Computed values

compound	space group	case	experiment	method	remark	result
TiSn9O20	Cmmm	temperature: 300	-	Boltzmann equation in r2SCAN	-	average lattice thermal conductivity at room temperature (r2SCAN) 25.2 W/mK; lattice contribution to the thermal conductivity along the least conducting axis at room temperature, calculated by solving the BTE with the r²SCAN functional 21.62 W/mK; max/min LTC anisotropy at room temperature (DFT-r2SCAN + BTE) 1.37; average frequency-normalised phonon linewidth at room temperature (Boltzmann transport, r2SCAN) 0.97 %
Al6C3N2	R-3m	temperature: 300	-	Boltzmann equation in r2SCAN	-	average lattice thermal conductivity at room temperature (r2SCAN) 24.38 W/mK; lattice contribution to the thermal conductivity along the least conducting axis at room temperature, calculated by solving the BTE with the r²SCAN functional 22.23 W/mK; max/min LTC anisotropy at room temperature (DFT-r2SCAN + BTE) 1.15; mean relative phonon linewidth at room temperature (r2SCAN) 1.3 %; fractional contribution of intermode tunnelling to κ_ph at room temperature from the phonon Boltzmann equation in r2SCAN 2.42 %
CdGa4As4S	R3m	temperature: 300	-	Boltzmann equation in r2SCAN	-	average lattice thermal conductivity at room temperature (r2SCAN) 16.02 W/mK; lattice contribution to the thermal conductivity along the least conducting axis at room temperature, calculated by solving the BTE with the r²SCAN functional 9.47 W/mK; max/min LTC anisotropy at room temperature (DFT-r2SCAN + BTE) 2.04; average frequency-normalised phonon linewidth at room temperature (Boltzmann transport, r2SCAN) 0.70 %; fractional contribution of intermode tunnelling to κ_ph at room temperature from the phonon Boltzmann equation in r2SCAN 1.00 %
MnPt2Se6	P-31m	temperature: 300	-	Boltzmann equation in r2SCAN+rVV10	without scattering by electrons or spins	average lattice thermal conductivity at room temperature (r2SCAN) 13.83 W/mK; lattice contribution to the thermal conductivity along the least conducting axis at room temperature, calculated by solving the BTE with the r²SCAN functional 2.17 W/mK; max/min LTC anisotropy at room temperature (DFT-r2SCAN + BTE) 9.04
rutile manganous fluoride	-	temperature: 300	thermal conductivity 7.7 W/(m K) (single crystal, along a, 300 K)	Boltzmann equation in r2SCAN	without scattering by spins	average lattice thermal conductivity at room temperature (r2SCAN) 6.77 W/mK; lattice contribution to the thermal conductivity along the least conducting axis at room temperature, calculated by solving the BTE with the r²SCAN functional 5.94 W/mK; max/min LTC anisotropy at room temperature (DFT-r2SCAN + BTE) 1.42
Cr2SiO5	I41/amd	temperature: 300	-	Boltzmann equation in r2SCAN	without scattering by spins	average lattice thermal conductivity at room temperature (r2SCAN) 28.29 W/mK; lattice contribution to the thermal conductivity along the least conducting axis at room temperature, calculated by solving the BTE with the r²SCAN functional 15.57 W/mK; max/min LTC anisotropy at room temperature (DFT-r2SCAN + BTE) 2.23
Sc2GeS	I41/amd	temperature: 300	-	Boltzmann equation in r2SCAN	without scattering by electrons; metallic, and in good metals electrons carry most of the heat; the lattice part leaves out scattering by electrons, so may be too high	average lattice thermal conductivity at room temperature (r2SCAN) 20.29 W/mK; lattice contribution to the thermal conductivity along the least conducting axis at room temperature, calculated by solving the BTE with the r²SCAN functional 16.71 W/mK; max/min LTC anisotropy at room temperature (DFT-r2SCAN + BTE) 1.32
Cu2ZnSnTe3Se	P1	temperature: 300	-	Boltzmann equation in r2SCAN	-	average lattice thermal conductivity at room temperature (r2SCAN) 7.24 W/mK; lattice contribution to the thermal conductivity along the least conducting axis at room temperature, calculated by solving the BTE with the r²SCAN functional 6.76 W/mK; max/min LTC anisotropy at room temperature (DFT-r2SCAN + BTE) 1.11; average frequency-normalised phonon linewidth at room temperature (Boltzmann transport, r2SCAN) 1.54 %; fractional contribution of intermode tunnelling to κ_ph at room temperature from the phonon Boltzmann equation in r2SCAN 1.19 %
PbHg2O4	Pbam	temperature: 300	-	Boltzmann equation in r2SCAN	without scattering by electrons	average lattice thermal conductivity at room temperature (r2SCAN) 1.96 W/mK; lattice contribution to the thermal conductivity along the least conducting axis at room temperature, calculated by solving the BTE with the r²SCAN functional 1.56 W/mK; max/min LTC anisotropy at room temperature (DFT-r2SCAN + BTE) 1.75
half-Heusler ScPtSb	F-43m	temperature: 300	-	Boltzmann equation in r2SCAN	-	average lattice thermal conductivity at room temperature (r2SCAN) 12.1 W/mK; lattice contribution to the thermal conductivity along the least conducting axis at room temperature, calculated by solving the BTE with the r²SCAN functional 12.10 W/mK; max/min LTC anisotropy at room temperature (DFT-r2SCAN + BTE) 1.00; average frequency-normalised phonon linewidth at room temperature (Boltzmann transport, r2SCAN) 0.64 %; fractional contribution of intermode tunnelling to κ_ph at room temperature from the phonon Boltzmann equation in r2SCAN 0.52 %
BaMg2O3	Cmc21	temperature: 300	-	Boltzmann equation in r2SCAN	-	average lattice thermal conductivity at room temperature (r2SCAN) 5.56 W/mK; lattice contribution to the thermal conductivity along the least conducting axis at room temperature, calculated by solving the BTE with the r²SCAN functional 5.16 W/mK; max/min LTC anisotropy at room temperature (DFT-r2SCAN + BTE) 1.23; average frequency-normalised phonon linewidth at room temperature (Boltzmann transport, r2SCAN) 2.03 %; fractional contribution of intermode tunnelling to κ_ph at room temperature from the phonon Boltzmann equation in r2SCAN 8.12 %
MgHgZn2Se4	I-4	temperature: 300	-	Boltzmann equation in r2SCAN	-	average lattice thermal conductivity at room temperature (r2SCAN) 2.3 W/mK; lattice contribution to the thermal conductivity along the least conducting axis at room temperature, calculated by solving the BTE with the r²SCAN functional 2.16 W/mK; max/min LTC anisotropy at room temperature (DFT-r2SCAN + BTE) 1.12; average frequency-normalised phonon linewidth at room temperature (Boltzmann transport, r2SCAN) 2.10 %; fractional contribution of intermode tunnelling to κ_ph at room temperature from the phonon Boltzmann equation in r2SCAN 4.00 %
MgSnAsP	Cc	temperature: 300	-	Boltzmann equation in r2SCAN	-	average lattice thermal conductivity at room temperature (r2SCAN) 13.8 W/mK; lattice contribution to the thermal conductivity along the least conducting axis at room temperature, calculated by solving the BTE with the r²SCAN functional 12.55 W/mK; max/min LTC anisotropy at room temperature (DFT-r2SCAN + BTE) 1.26; average frequency-normalised phonon linewidth at room temperature (Boltzmann transport, r2SCAN) 0.83 %; fractional contribution of intermode tunnelling to κ_ph at room temperature from the phonon Boltzmann equation in r2SCAN 0.51 %
Sc4Cr2O9	P-3c1	temperature: 300	-	Boltzmann equation in r2SCAN	without scattering by spins	average lattice thermal conductivity at room temperature (r2SCAN) 13.67 W/mK; lattice contribution to the thermal conductivity along the least conducting axis at room temperature, calculated by solving the BTE with the r²SCAN functional 13.49 W/mK; max/min LTC anisotropy at room temperature (DFT-r2SCAN + BTE) 1.04
MgInGaTe4	I-4	temperature: 300	-	Boltzmann equation in r2SCAN	-	average lattice thermal conductivity at room temperature (r2SCAN) 3.58 W/mK; lattice contribution to the thermal conductivity along the least conducting axis at room temperature, calculated by solving the BTE with the r²SCAN functional 3.07 W/mK; max/min LTC anisotropy at room temperature (DFT-r2SCAN + BTE) 1.50; mean relative phonon linewidth at room temperature (r2SCAN) 1.0 %; fractional contribution of intermode tunnelling to κ_ph at room temperature from the phonon Boltzmann equation in r2SCAN 1.00 %
TiMoN2	P63/mmc	temperature: 300	-	Boltzmann equation in r2SCAN	without scattering by electrons; metallic, and in good metals electrons carry most of the heat; the lattice part leaves out scattering by electrons, so may be too high	average lattice thermal conductivity at room temperature (r2SCAN) 7.05 W/mK; lattice contribution to the thermal conductivity along the least conducting axis at room temperature, calculated by solving the BTE with the r²SCAN functional 5.57 W/mK; max/min LTC anisotropy at room temperature (DFT-r2SCAN + BTE) 1.40
MgCdSe2	Pna21	temperature: 300	-	Boltzmann equation in r2SCAN	-	average lattice thermal conductivity at room temperature (r2SCAN) 4.8 W/mK; lattice contribution to the thermal conductivity along the least conducting axis at room temperature, calculated by solving the BTE with the r²SCAN functional 4.49 W/mK; max/min LTC anisotropy at room temperature (DFT-r2SCAN + BTE) 1.17; average frequency-normalised phonon linewidth at room temperature (Boltzmann transport, r2SCAN) 1.10 %; fractional contribution of intermode tunnelling to κ_ph at room temperature from the phonon Boltzmann equation in r2SCAN 1.94 %
Mg2ZnO3	Immm	temperature: 300	-	Boltzmann equation in r2SCAN	-	average lattice thermal conductivity at room temperature (r2SCAN) 17.17 W/mK; lattice contribution to the thermal conductivity along the least conducting axis at room temperature, calculated by solving the BTE with the r²SCAN functional 15.65 W/mK; average frequency-normalised phonon linewidth at room temperature (Boltzmann transport, r2SCAN) 1.89 %; fractional contribution of intermode tunnelling to κ_ph at room temperature from the phonon Boltzmann equation in r2SCAN 3.09 %
Zn5In2S8	P2	temperature: 300	-	Boltzmann equation in r2SCAN	-	average lattice thermal conductivity at room temperature (r2SCAN) 8.78 W/mK; lattice contribution to the thermal conductivity along the least conducting axis at room temperature, calculated by solving the BTE with the r²SCAN functional 7.51 W/mK; max/min LTC anisotropy at room temperature (DFT-r2SCAN + BTE) 1.29; average frequency-normalised phonon linewidth at room temperature (Boltzmann transport, r2SCAN) 1.54 %; fractional contribution of intermode tunnelling to κ_ph at room temperature from the phonon Boltzmann equation in r2SCAN 1.46 %
Ruddlesden-Popper Sr3Hf2O7	Cmc21	temperature: 300	-	Boltzmann equation in r2SCAN	-	average lattice thermal conductivity at room temperature (r2SCAN) 2.5 W/mK; lattice contribution to the thermal conductivity along the least conducting axis at room temperature, calculated by solving the BTE with the r²SCAN functional 2.16 W/mK; max/min LTC anisotropy at room temperature (DFT-r2SCAN + BTE) 1.28; average frequency-normalised phonon linewidth at room temperature (Boltzmann transport, r2SCAN) 4.10 %; fractional contribution of intermode tunnelling to κ_ph at room temperature from the phonon Boltzmann equation in r2SCAN 26.00 %
Hf3SnO8	P1	temperature: 300	-	Boltzmann equation in r2SCAN	-	average lattice thermal conductivity at room temperature (r2SCAN) 6.86 W/mK; lattice contribution to the thermal conductivity along the least conducting axis at room temperature, calculated by solving the BTE with the r²SCAN functional 5.98 W/mK; max/min LTC anisotropy at room temperature (DFT-r2SCAN + BTE) 1.24; average frequency-normalised phonon linewidth at room temperature (Boltzmann transport, r2SCAN) 1.70 %; fractional contribution of intermode tunnelling to κ_ph at room temperature from the phonon Boltzmann equation in r2SCAN 5.00 %
CuGeAsS	Pmn21	temperature: 300	-	Boltzmann equation in r2SCAN	-	average lattice thermal conductivity at room temperature (r2SCAN) 10.15 W/mK; lattice contribution to the thermal conductivity along the least conducting axis at room temperature, calculated by solving the BTE with the r²SCAN functional 9.31 W/mK; max/min LTC anisotropy at room temperature (DFT-r2SCAN + BTE) 1.26; average frequency-normalised phonon linewidth at room temperature (Boltzmann transport, r2SCAN) 1.68 %; fractional contribution of intermode tunnelling to κ_ph at room temperature from the phonon Boltzmann equation in r2SCAN 0.96 %
CuCd2GaTe4	I-4	temperature: 300	-	Boltzmann equation in r2SCAN	-	average lattice thermal conductivity at room temperature (r2SCAN) 4.82 W/mK; lattice contribution to the thermal conductivity along the least conducting axis at room temperature, calculated by solving the BTE with the r²SCAN functional 4.36 W/mK; max/min LTC anisotropy at room temperature (DFT-r2SCAN + BTE) 1.16; average frequency-normalised phonon linewidth at room temperature (Boltzmann transport, r2SCAN) 1.65 %; fractional contribution of intermode tunnelling to κ_ph at room temperature from the phonon Boltzmann equation in r2SCAN 1.90 %
NdZnSbO	P4/nmm	temperature: 300	-	Boltzmann equation in r2SCAN	-	average lattice thermal conductivity at room temperature (r2SCAN) 3.5 W/mK; lattice contribution to the thermal conductivity along the least conducting axis at room temperature, calculated by solving the BTE with the r²SCAN functional 1.99 W/mK; max/min LTC anisotropy at room temperature (DFT-r2SCAN + BTE) 2.10; average frequency-normalised phonon linewidth at room temperature (Boltzmann transport, r2SCAN) 2.47 %; fractional contribution of intermode tunnelling to κ_ph at room temperature from the phonon Boltzmann equation in r2SCAN 3.75 %
CuCdAlTe3	Cc	temperature: 300	-	Boltzmann equation in r2SCAN	-	average lattice thermal conductivity at room temperature (r2SCAN) 4.52 W/mK; lattice contribution to the thermal conductivity along the least conducting axis at room temperature, calculated by solving the BTE with the r²SCAN functional 4.17 W/mK; max/min LTC anisotropy at room temperature (DFT-r2SCAN + BTE) 1.24; average frequency-normalised phonon linewidth at room temperature (Boltzmann transport, r2SCAN) 1.45 %; fractional contribution of intermode tunnelling to κ_ph at room temperature from the phonon Boltzmann equation in r2SCAN 2.13 %